DFT results

ZrSi5C6 in P31m by PET-OMAD-S+D3(BJ) (machine-learned potential) → volume 11.0 Å^3/atom
ZrNb₂MoN₄ in P3̄m1, #164, -2% (112̄0) biaxial strain by PET-OMAD-S (machine-learned potential) → volume 10.5 Å^3/atom
Sr₂ZrPbO₆ in P4/mmm, #123 by PBEsol → computed bandgap 0.63 eV
InAlO₃ in R3c, #161, uniaxial strain ε = -0.75% along [11̄00] by PBEsol → volume 10.2 Å^3/atom